With PBEsol on HSE06 geometries, we obtain for an O vacancy (charge +2; 2.3 Å into the amorphous SiO2 from the SiO2/Hf0.5Zr0.5O2 interface nearest the channel's lower face; nearest its centre are O at 2.6 Å, Si at 2.9 Å and O at 3.0 Å) in a stack of Hf₀.₅Zr₀.₅O₂/SiO₂/(001) Si heterostructure (remark: atoms' shifts narrowly missed their lab check; one small model of the interface; includes a wider rearrangement of the stack; atoms move off their sites) an initial-state O 1s binding-energy shift caused by the defect (one atom 3.4 Å from the defect's centre) of -0.01 eV, an initial-state O 1s binding-energy shift caused by the defect (one atom 3.5 Å from the defect's centre, the lower in value of 2 sorts there) of -0.79 eV, an initial-state O 1s binding-energy shift caused by the defect (one atom 3.5 Å from the defect's centre, the higher in value of 2 sorts there) of 0.51 eV, an initial-state Si 2p binding-energy shift caused by the defect (one atom 3.5 Å from the defect's centre) of -0.20 eV, an initial-state Si 2p binding-energy shift caused by the defect (one atom 3.7 Å from the defect's centre) of -0.12 eV and an initial-state O 1s binding-energy shift caused by the defect (one atom 3.7 Å from the defect's centre, the lower in value of 2 sorts there) of -0.05 eV.
With rev-vdW-DF2, we obtain for an ordered monolayer of the phosphonic acid C11H23O3P (R-PO(OH)2 → RPO3H* + H*, R = undec-10-enyl, H* on a surface anion) on bare rutile TiO2(110) (2.61 molecules per nm², 1 per cell) (remark: this kind of calculation missed its lab check; sensitive to the slab's thickness; such tilts were far too large) a tilt of the tails from the surface normal of 63 degrees.
With RPBE//rev-vdW-DF2, we obtain for N₂H₄* dissociation to 2 NH₂* on the Rh(111) surface covered with 9.9 CO per nm² (1.01 nm² cell) (remark: not checked against measurements) a reaction energy (each species adsorbed separately) of -0.20 eV.
With r2SCAN+rVV10, we obtain for the reaction Si-O + CH3OH → Si-OCH3 + H-O of one molecule with one Si-O bond in a-HfSiO₄ (at one 1.63 Å bond picked as typical, with the attacked Si bonded to 4 O, and the leaving O to 1 Si and 1 Hf at an angle of 137° to the bond) (remark: not checked against measurements; a learned potential made the glass; other bonds change too; the search is unsure in glasses with a metal) an energy of the molecule beside the bond before it reacts (relative to the free gas and the empty glass) of 0.05 eV.
With rev-vdW-DF2, we obtain for an ordered monolayer of the phosphonic acid C6H7O3P (R-PO(OH)2 → RPO3H* + H*, R = phenyl, H* on a surface anion) on bare RuO2(110) (remark: not checked against measurements; r2SCAN+rVV10's magnetism here may be an artefact; a small difference, which magnifies errors; at one density or more, without spin, though the layer may be magnetic) a reaction energy per added molecule (on going from 2.55 to 3.40 per nm², negative if favourable) of -1.9 eV.
Calculations on Sb on Hf's site in HfZrO4 (Pc) (net spin 1 μB at charge -4 and 0 μB at charge -5) with HSE06 (remark: one charge is never the lowest (negative U); the same atoms are lower as another defect; an unsure charge correction; such values missed their lab check) yield a relaxation energy (charge -4, from the geometry of charge -5) of 1.26 eV, a Huang Rhys factor (charge -4, from the geometry of charge -5) of 49, an effective phonon energy (charge -4, along the -4/-5 configuration coordinate) of 21 meV, a relaxation energy (charge -5, from the geometry of charge -4) of 1.11 eV, a Huang Rhys factor (charge -5, from the geometry of charge -4) of 38 and an effective phonon energy (charge -5, along the -4/-5 configuration coordinate) of 24 meV.
With HSE06, we obtain for a Nb-for-W substitution paired with H in an interstitial position in 2H-tungsten(IV) selenide (P6₃/mmc) (2H polytype, at the measured lattice, charge 0, C2v symmetry, local vibrational mode: the highest of 4) a harmonic wavenumber of 1412 cm-1.
With LAK on r2SCAN geometries, we obtain for an H atom (of a hydroxyl; nearest O at 0.967 and 2.71 Å; its O has Zn at 2.02 Å (which has 4 O), Zn at 2.09 Å (4 O), In at 2.33 Å (6 O)) at interstitial H (charge +1; as a hydroxyl; nearest metals Zn at 2.4 Å, Zn at 2.5 Å, Zn at 2.5 Å, In at 2.8 Å and Zn at 2.9 Å) in amorphous In-Zn oxide (In:Zn = 2:1) (remark: such values missed their lab check, which had only other elements; a learned potential made the glass) a quadrupole coupling C_Q of ²H of 0.304 MHz and a field-gradient asymmetry η of 0.01.
Calculations on the band of the symmetric N-H stretch of weakly hydrogen-bonded NH2 bonded to Si (one mode per cell) at the reacting site before the step N-H* + SiHCl3 → N-SiHCl2* + HCl on NH₂/NH-terminated β-Si₃N₄(0001) (6.0 NH₂ nm⁻², 6.0 NH nm⁻²) (1.5 nm² cell) with rev-vdW-DF2 yield a mean length of the stretching bonds of 1.021 Å.
With rev-vdW-DF2, we obtain for MoO₂I₂* + BH₂* → MoO₂I* + BH₂I* on Mo(111) (remark: this method missed its lab check; a bond is so stretched that an adsorbate may be little more than its pieces; the path's real top is probably higher; only an estimate, as no saddle converged; the top lies below the separated reactants or products) an activation barrier from the separately adsorbed reactants of 1.44 eV.
Calculations on vanadium in an interstitial position in zinc-blende SiGe (an ordered alloy, charge +2, spin 3/2, about Td symmetry, nucleus: V with 4 Si at 2.51 Å and 6 Ge at 2.81 to 2.82 Å, part of the defect and with the most spin) with HSE06 (remark: transition-metal guests' couplings missed their lab check; the orbital term is left out, and may be large) yield an isotropic ⁵¹V hyperfine coupling a of -68.8 MHz and an axial ⁵¹V hyperfine coupling b (A∥ = a + 2b) of 0.00 MHz.
With transition-state theory on rev-vdW-DF2//r2SCAN+rVV10, we obtain for the reaction O-Si(OEt)3* + H2O + H2O → O-Si(OH)(OEt)2* + EtOH + H2O (co-reactant's ligand exchange; following O-H* + Si(OEt)4 → O-Si(OEt)3* + EtOH; the grafted Si is bonded to one O of the surface) on hydroxylated α-cristobalite SiO₂(101) with 4.9 single silanols per nm² (1.63 nm² cell) (remark: r2SCAN+rVV10 missed its lab check on barriers; a lower path may exist) a log10 of the rate constant of crossing the barrier in s⁻¹ (from the adsorbed state, 100 °C) of -6.5, a log10 of the rate constant of crossing the barrier in s⁻¹ (from the adsorbed state, 200 °C) of -2.7, a log10 of the rate constant of crossing the barrier in s⁻¹ (from the adsorbed state, 300 °C) of -0.3 and a log10 of the rate constant of crossing the barrier in s⁻¹ (from the adsorbed state, 400 °C) of 1.4.
Calculations on an As vacancy near the interface of pseudomorphic In0.5Al0.5As on In0.5Ga0.5As(001) (8.1 Å into the In0.5Al0.5As from interface 2, at a site bonded to 2 Al + 2 In, Fermi level at the VBM of In0.5Ga0.5As, against grey As) with HISS (remark: one site in one model; includes a wider rearrangement of the stack; not checked against measurements) yield a formation energy (charge -2) of 6.38 eV.
Calculations on a Zn-for-Al substitution paired with Cu in an interstitial position in corundum (aluminum(III) oxide) (charge +1, spin 1/2, about C1 symmetry, nucleus: O with 4 Al at 1.91 to 2.10 Å and 1 Cu at 1.97 Å, 1.97 Å from the atom with the most spin) with r2SCAN on HSE06 geometries (remark: in a test radical the isotropic part was over 25% off the all-electron value) yield an isotropic ¹⁷O hyperfine coupling a of -32.5 MHz and an axial ¹⁷O hyperfine coupling b (A∥ = a + 2b) of -14.7 MHz.
With r2SCAN+rVV10, we obtain for non-polar orthorhombic (Pbcn) HfO2 with Al on 12.5% of the cation sites and compensating vacancies on 3.12% of the O sites (clamped to the polar phase's (001) plane at -2% biaxial strain, in its own lowest orientation, one quasi-random Hf28Al4O62 cell) an effective coordination number of Al of 4.9, a mean bond length of Al of 1.862 Å, an effective coordination number of Hf of 5.7, a mean bond length of Hf of 2.073 Å, an effective coordination number of O of 2.8 and a mean bond length of O of 2.041 Å.
Calculations on a C dangling bond (backed by three Si) near the interface of SiO2 on the polar faces of 4H-SiC (0.8 Å into the 4H-SiC from interface 2, the C face, (000-1), of 4H-SiC against SiO2, total charge -1, reaction: C-H + H in a bond of the channel → bare C + H2) with HISS + transition-state theory with a kT/h prefactor (remark: one path at one site in one model; the bonds that change differ from those named; more than one step, with one saddle converged; only one step of a longer route, starting from an intermediate; the bond breaks after this top; the same calculation in HSE06 missed its lab check) yield a log10 of the zero-point-corrected forward rate per second (at 125 °C) of -35.4, a log10 of the zero-point-corrected forward rate per second (at 400 °C) of -15.4, a log10 of the zero-point-corrected reverse rate per second (at 125 °C) of -18.4 and a log10 of the zero-point-corrected reverse rate per second (at 400 °C) of -5.4.
With HISS, we obtain for carbon substituting for oxygen together with added hydrogen near the amorphous HfO₂/amorphous In₃GaZn₂O₈ interface (0.5 Å into the amorphous In3GaZn2O8 from interface 1) (remark: one site in one model; includes a wider rearrangement of the stack; not checked against measurements) a binding energy (positive if bound) relative to a free H atom (charge +2 before and after) of 1.74 eV, a binding energy (positive if bound) relative to a free H atom (charge +1 before and after) of 3.03 eV, a binding energy (positive if bound) relative to a free H atom (charge 0 before and after) of 3.48 eV and a binding energy (positive if bound) relative to a free H atom (Fermi level at the CBM of amorphous In3GaZn2O8) of 3.20 eV.
With B3LYP-D4/C-PCM, we obtain for the second transition state in the aqueous cleavage of the Si-O bond of Si(CH3)(OH)2-OSiH3 (a cluster model of a low-k organosilicate) by water (helped by F⁻) (3 further explicit waters, etchant at 1 mol/L, associative path; at this point: Si-O breaks and H transfer) a Si-O distance (bond to the leaving group) of 2.052 Å.
Calculations on diffusion of the pair of substitutional Cu and a vacancy on Al sites along the Σ11 (113)[1-10] symmetric tilt grain boundary in L12 Al3Sc with r2SCAN (remark: not checked against measurements) yield a segregation energy from the same defect in bulk Al3Sc (negative if bound) of 0.08 eV.
With PBEsol on r2SCAN+rVV10 geometries, we obtain for a substrate-free HfO₂ film with a thickness of 6 cation layers, cut parallel to the (100) plane of the polar Pca21 crystal (polar axis c, with 1 × (3 O replaced by 2 N) on each face per 25 Å² cell) (remark: not checked against measurements; the bare film is only metastable) an energy change from the bare film (per 3 O replaced by 2 N, taking up NH3 and giving off H2O, negative if favorable) of 4.798 eV.
With r2SCAN on HSE06 geometries, we obtain for a Mn-for-Ga substitution paired with a Ga vacancy in wurtzite gallium mononitride (charge 0, spin 5/2, about Cs symmetry, nucleus: Mn with 4 N at 1.72 to 1.98 Å, part of the defect and with the most spin) (remark: may be spin-contaminated) a net spin on the atom (in its Voronoi cell) of 2.963 electrons.
With PBEsol, we obtain for layered hexagonal ZnO with its layers held flat and Se on 8.33% of the anion sites (stress-free, Zn48O44Se4 cell) (remark: not checked against measurements) a lattice constant a of 3.449 Å and a lattice constant c of 4.713 Å.
Calculations on an O atom (bonded to 3 Ga; 2.80 Å from the defect) at an O vacancy holding one H (charge -1; as H on metal; the missing O was bonded to 1 Ga and 3 Zn; nearest metals Ga at 1.8 Å, Zn at 2.6 Å, Zn at 2.6 Å, Zn at 2.7 Å and Ga at 2.8 Å) in amorphous GaZnO_x (Ga/Zn = 1/1) with r2SCAN (remark: such values missed their lab check; a learned potential made the glass; metals trap two of the electrons; includes a lasting rearrangement of the glass) yield a quadrupole coupling C_Q of ¹⁷O of 5.82 MHz and a field-gradient asymmetry η of 0.34.
With r2SCAN, we obtain for the 48 Zn atoms in amorphous InZnO_x (In/Zn = 1/2) (defect-free, quenched sample 4) (remark: not checked against measurements; a learned potential made the glass) a standard deviation over atoms of the initial-state Zn 1s shift of 0.26 eV, a lowest initial-state Zn 1s binding-energy shift (relative to their mean) of -0.56 eV and a highest initial-state Zn 1s binding-energy shift (relative to their mean) of 0.76 eV.